Simulation summary

Formula & System & Theory & Remark & (0/-2) charge transition level above the VBM of amorphous Si$_3$N$_4$ [eV] \\
\hline
oxygen interstitial close to the SiO$_2$/Si$_3$N$_4$ interface & 5.5 Å into the amorphous SiO2 from interface 1, bonded to 2 Si at charge 0, bonded to 2 Si at charge -2 & HISS & one site in one model; the defect moves or rebonds away from this site; not converged with the cell's size; its depth differs with its charge; the same calculation in HSE06 missed its lab check & 2.18 \\